At the DFT (r2SCAN) level, LaYO₂(O₂) (Cm) shows an E_f of -3.2 eV per atom.
According to hybrid DFT (HSE06), sodium lanthanum oxide (NaLaO₂) (R-3m) has a computed energy band gap of 4.8 eV.
According to r2SCAN+rVV10, ordered ZrTe₀.₂₅Se₁.₇₅ (P3m1) has a net spin moment of 0.0 Bohr magnetons per atom.
According to DFT (r2SCAN), the (112) face of Ag₅BiF₈ (I-4m2) has a surface energy per unit area of 0.4 J m-2.
According to r2SCAN+rVV10, Li₂MgAl₄Te₈ (C2) has a volumetric mass density of 4.18 g cm⁻³, a ΔE vs. competing phases of 14 meV atom⁻¹ and a crystal binding energy relative to isolated atoms of 3.42 eV per atom.
At the r2SCAN+U+rVV10 level, CuSi₂O₅ (P2/m) shows a volume of 11 Å³ per atom.
At the DFT (r2SCAN) level, La2Hg5Sn3 (Cmmm) shows a net spin moment of 0.0 Bohr magnetons per atom.
According to DFT (r2SCAN), Y(BF₄)₃ (P3₁21) has a volume of 17 Å³ per atom.
According to DFT (r2SCAN), Na₂Mg₅Al₁₈O₃₂F₂ (C2/m) has a volumetric mass density of 3.52 g cm⁻³, a ΔE vs. competing phases of 35 meV atom⁻¹ and a crystal binding energy relative to isolated atoms of 6.06 eV per atom.
At the DFT (r2SCAN) level, Ba₇Sr₆Cd(O₂)₁₄ (P-1) shows a volumetric mass density of 5.17 g cm⁻³, a ΔE vs. competing phases of 39 meV atom⁻¹ and a crystal binding energy relative to isolated atoms of 4.48 eV per atom.
At the hybrid DFT (HSE06) level, Ba₇MgIr₈F₄₈ (P1) shows a computed energy band gap of 0.8 eV.
At the r2SCAN+U level, the neutral O vacancy in BCAO (BaCo₂(AsO₄)₂) (R-3) (O-rich) shows a formation energy E_f of 2.4 eV.
According to DFT (r2SCAN), Zr₂₅Pd₃Ge₁₂ (P6₃/mcm) has a net spin moment of 0.0 Bohr magnetons per atom.
At the r2SCAN+rVV10 level, Mg₂RhAgSb₂ (I-42d) shows a shear elastic modulus of 30 GPa and a modulus of elasticity in tension of 80 GPa.
According to r2SCAN+U, GaMoO₃ (C2/m) has an E_f of -2.1 eV per atom.
According to r2SCAN+rVV10, PbGaF₇ (P2₁/c) has a volume of 12 Å³ per atom.
According to DFT (r2SCAN), Mg₃₂Hf₄BiN₃ (P-3m1) has a volumetric mass density of 3.42 g cm⁻³, a ΔE vs. competing phases of 41 meV atom⁻¹, a crystal binding energy relative to isolated atoms of 2.70 eV per atom and an electronic density of states at the Fermi level N(E_F) of 0.41 per eV per atom.
According to r2SCAN+rVV10, CaYGaGeO6 (Pm) has a net spin moment of 0.0 Bohr magnetons per atom.
According to PBE0, GdY₂Sc₂ZrO₈(O₂)₂ (Cm) has a volume of 12 Å³ per atom.
At the hybrid DFT (HSE06) level, Nb2Mo3O14 (R-3m) shows a computed minimum direct band gap of 2.54 eV and a volumetric mass density of 3.94 g cm⁻³.
According to DFT (r2SCAN), SnGeSiO₆ (P4₂nm) has a CBM effective mass of 0.31 m_0.
At the evGW0 level, sulfur trioxide (SO₃) (P2₁/c) shows a computed energy band gap of 9.9 eV.
At the hybrid DFT (HSE06) level, K₂CdGeO₄ (Pc) shows a computed minimum direct band gap of 4.11 eV, a computed SOC-corrected band gap of 3.97 eV, a volumetric mass density of 3.89 g cm⁻³ and a ΔE vs. competing phases of -19 meV atom⁻¹.
At the HSE06+D3 level, Hg₂SO₃F₄ (P2₁/c) shows an E_f of -1.4 eV per atom.
At the hybrid DFT (HSE06) level, Ti₆NbV₇S₂₆ (P-3) shows a computed energy band gap of 0.4 eV.
At the r2SCANh level, LiSiSe2 (P-1) shows a computed minimum direct band gap of 2.76 eV, a computed SOC-corrected band gap of 2.64 eV, a volumetric mass density of 3.52 g cm⁻³ and a ΔE vs. competing phases of 7 meV atom⁻¹.
At the DFT (r2SCAN) level, barium monogermanide (BaGe) (Cmcm) shows an E_f of -0.7 eV per atom.
At the r2SCAN+rVV10 level, Tl₂CaCdF₆ (Pmma) shows a net spin moment of 0.0 Bohr magnetons per atom.
At the r2SCAN+rVV10 level, LiRhCdSn (P6₃mc) shows a net spin moment of 0.0 Bohr magnetons per atom.
At the DFT (r2SCAN) level, aluminum nitride (AlN) (Pbca) shows a net spin moment of 0.0 Bohr magnetons per atom.
According to DFT (r2SCAN), CsSiTe₂ (P4₂/nmc) has a volumetric mass density of 3.88 g cm⁻³, a ΔE vs. competing phases of 28 meV atom⁻¹ and a crystal binding energy relative to isolated atoms of 3.13 eV per atom.
At the DFT (r2SCAN) level, the (013) surface of TlAg31S16 (Imm2) shows a surface energy per unit area of 0.3 J m-2.